First-principles data

Crystal, Symmetry, Case, Method, Remark, Surface energy [J/m²]
(100) WMoCr surface, P4/nmm, 4.6 Å thick film, mBEEF, doubtful: it includes the strain energy of another functional's geometry, 3.54